r2SCAN meta-GGA run on CuRhSe4 (P2/m) finished: electronic DOS in a window of about ±0.4 eV centered on the Fermi energy = 0.227 states/eV per atom
DFT-LDA run on CuNi4Ca2Ge3 (P-4m2) finished: electronic DOS in a window of about ±0.4 eV centered on the Fermi energy = 0.637 states/eV per atom
HSE06 hybrid DFT run on Sr3RuO6 (R-3), neutral O vacancy (site 2 of 2), 40-atom cell finished: electronic DOS in a window of about ±0.4 eV centered on the Fermi energy = 0.075 states/eV per atom, spin polarisation in the vicinity of the Fermi level = 97.89 %, total magnetization of the cell = 10 Bohr magnetons, highest spin moment of any atom = 1.845 Bohr magnetons
DFT (PBEsol) run on ScYGe2 (Pmc21), neutral scandium-on-yttrium antisite defect, 32-atom cell finished: electronic DOS in a window of about ±0.4 eV centered on the Fermi energy = 0.507 states/eV per atom